DFT results

| Compound | Case | Functional | Remark | Hf 4f7/2 binding energy shift relative to the substrate peak [eV] |
|---|---|---|---|---|
| hydroxylated ($\bar{1}$11) surface of monoclinic HfO$_{2}$ (2.3 terminal OH/nm², 2.3 bridging OH/nm², 2.3 H$_{2}$O/nm²) | surface Hf atom (bonded to 6 O, and to N of the adsorbate; 1.9 Å below the adsorbate-free surface's top heavy atom) beside intact adsorbed pyridine, coverage 0.76 per nm² | PBEsol ΔSCF on r2SCAN+rVV10 geometries | its lab check passed, but had no case like this; less sure for a transition metal in a compound | 0.21 |